4H-SiC (P63mc), F on C's site next to vanadium (V, which isn't a vacancy) on Si's site, 4H polytype, charge -1, spin 3/2, on the hexagonal site of Si and the quasi-cubic site of C, about Cs symmetry, nucleus: Si with 3 C at 1.86 to 1.93 Å, 2.77 Å from the atom with the most spin, mean of 2 alike by HSE06 (remark: the isotropic part lacks core polarization) => smallest-magnitude principal value of the ²⁹Si hyperfine tensor -32.5 MHz, ²⁹Si A-tensor principal component of second-largest magnitude -33.9 MHz, ²⁹Si principal hyperfine coupling constant of largest magnitude -52.6 MHz